DFT results

zincblende gallium arsenide [#216], B_{Ga}-V_{Ga} associate, charge 0, spin 3/2, about Cs symmetry, nucleus: As with 4 Ga at 2.45 to 2.47 Å, 8.35 Å from the atom with the most spin / HSE06 (remark: the ground state is unsure; rough, as it's sensitive to the k-mesh) / eQV_zz/h at the ⁷⁵As nucleus: 16.9 MHz / η_EFG: 0.12